With HSE06 ΔSCF on r2SCAN geometries, we obtain for the oxygen–molybdenum complex (O$_{\mathrm{i}}$–Mo$_{\mathrm{In}}$) in bixbyite In$_2$O$_3$ (space group Ia$\bar{3}$) (charge +1, on the In site with 6 O at 2.13 to 2.23 Å, atom: O with 1 Mo at 1.92 Å and 3 In at 2.27 to 2.38 Å, 1.9 Å from the defect) (remark: such values missed their lab check) a core-level O 1s binding-energy shift (relative to the perfect crystal) of 0.94 eV. Calculations on an O atom (in C6H15O3Si; bonded to C and Si; one of 2 alike) of reacted Si(OEt)4 (split into C6H15O3Si (on Hf and O) and C2H5O (on Hf)) on fluorine-terminated m-HfO$_2$(001) with a bridging F density of 7.6 nm⁻² (coverage = 0.95/nm2) with PBEsol ΔSCF on r2SCAN+rVV10 geometries (remark: not checked against measurements; one of several forms of this termination; the surface is metastable, as it has a lower form; other products may be lower) yield a core-level O 1s binding-energy shift (relative to O bonded to C and Si in gaseous Si(OEt)4) of 0.33 eV.